•Si≡O3 defect near the SiO₂/Si(001) interface, 3.1 Å into the amorphous SiO2 from interface 1, total charge 0, reaction: Si-F + H2O → Si-OH + HF by r²SCAN (remark: one path at one site in one model; not checked against measurements) → IS energy vs. isolated neutral passivated site + H₂O(g) -0.36 eV, energy of the transition state with respect to a lone neutral passivated site and a free H₂O molecule 1.10 eV, E_final − [E(isolated neutral passivated site) + E(H₂O, gas)] 0.06 eV